formula & space group & system & method & remark & binding energy of the complex (positive if association is favoured) [eV] \\
\hline
Cu (copper) & Fm-3m, No. 225 & Ta_Cu-H_i pair, separated by 1.98 Å, 4 host atoms adjacent to both, 5 Cu around H, 108-site supercell & PBEsol on rescaled r2SCAN geometries & not checked against measurements & 0.030 \\